hexagonal wurtzite GaN(0001) slab between the Si-terminated (111) surfaces of two NiSi2 electrodes shorted together, 8 cation planes thick, fluorite-type NiSi2 strained to fit the film, abrupt single-domain model / RPBE on r2SCAN+rVV10 geometries (remark: not checked against measurements; carriers spilled into the film in r2SCAN+rVV10, so barriers and fields reflect a pinned band edge, not the interface) / through-thickness electric field in the film (positive along P, negative against it): 5.6 MV/cm
electron-induced dipolar dissociation of gaseous C2F5I into I⁻ and C2F5⁺, parent molecule: pentafluoroiodoethane / ωB97M-V//ωB97X-D3(BJ) (remark: not checked against measurements) / thermochemical threshold Eth(0 K): 8.40 eV
amorphous InGaO_x (In/Ga = 3/1), In atom (bonded to 4 O and 1 H; to 4 O without the defect; 1.96 Å from the defect) at interstitial H (charge -1; as H on metal; nearest metals In at 1.9 Å, In at 2.0 Å, In at 3.2 Å, In at 3.4 Å and In at 3.5 Å) / r²SCAN (remark: such values missed their lab check, which had only other elements; a learned potential made the glass; usually not the lowest form at this charge; the sign means little, as η is near 1) / indium-115 quadrupolar coupling C_Q: -240 MHz / quadrupolar asymmetry: 0.97
gas-phase protolysis Ir(MeCp)(cod) + CH3OH → Ir(CH3O)(cod) + MeCpH, MeCpH: 1-methylcyclopentadiene, cod: 1,5-cyclooctadiene / ωB97M-V//ωB97X-D3(BJ) (remark: this method missed its lab check on transition metals' reaction enthalpies) / reaction enthalpy ΔHr (298 K): 195.6 kJ mol⁻¹ / molar Gibbs energy change on reaction at 100 °C and a pressure of 1 bar: 183.3 kJ mol⁻¹ / molar Gibbs energy change on reaction at 200 °C and a pressure of 1 bar: 180.1 kJ mol⁻¹ / molar Gibbs energy change on reaction at 300 °C and a pressure of 1 bar: 176.9 kJ mol⁻¹ / molar Gibbs energy change on reaction at 400 °C and a pressure of 1 bar: 173.8 kJ mol⁻¹
H–Si(110) (every top-layer Si singly H-terminated), reaction Si-H* + SiH3Cl → Si-Cl* + SiH4, 1.25 nm² cell, gas at 10 Pa / transition-state theory on rev-vdW-DF2//r2SCAN+rVV10 (remark: this method missed its lab check on sticking probabilities) / log10 of the site-normalised net rate (s⁻¹) at 150 °C, parallel reactions not considered: -18.1 / log10 of the site-normalised net rate (s⁻¹) at 250 °C, parallel reactions not considered: -14.5 / log10 of the site-normalised net rate (s⁻¹) at 350 °C, parallel reactions not considered: -12.0 / log10 of the site-normalised net rate (s⁻¹) at 450 °C, parallel reactions not considered: -10.2
GB diffusion of Al in the Σ5 (310)[001] symmetric tilt GB of fcc Cu / RPBE (remark: the same calculation in r2SCAN missed its lab check; may depend on the cell's width) / total activation energy for diffusion along [1-30]: 0.96 eV / activation energy in the easiest direction minus the bulk value: -0.93 eV / activation energy in the easiest direction minus the bulk value, plus the segregation energy: -1.03 eV
gaseous CrO2Me2⁺, doublet, rearranged, cation of: dimethyldioxochromium / ωB97X-D3(BJ) / shortest Cr–O distance: 1.512 angstrom / shortest Cr–C distance: 1.939 angstrom
aqueous cleavage of the Si-O bond of Si(OH)2-O in the ring Si(OH)2O(SiH2O)4 (a cluster model of SiO2) by F⁻, 3 further explicit waters, etchant at 1 mol/L, associative path / r2SCAN-D4/SMD//B3LYP-D4 (remark: this method missed its lab check) / overall free-energy barrier ΔG‡ (25 °C, largest climb from the reactants or any earlier minimum): 46.3 kJ mol⁻¹ / log₁₀(k_TST/s⁻¹) per bond (25 °C, [etchant] = 1 M): 4.7